Simulation summary

r2SCAN+rVV10 run on hydroxyl-covered monoclinic ZrO2(-111) with a bridging OH density of 4.5 × 10¹⁴ cm⁻², surface Zr atom (bonded to 6 O, and to Cl of the adsorbate; 1.7 Å below the adsorbate-free surface's top heavy atom; one of 2 alike) beside intact adsorbed Si2Cl6, coverage 0.75 per nm² (remark: partly dissociated, with a bond stretched by over 18%; a bond of the surface opens) finished: shortest Zr–O bond length = 2.00 Å, maximum Zr–O bond length = 2.30 Å, interatomic distance of the Zr-Cl bond (substrate to adsorbate) = 2.66 Å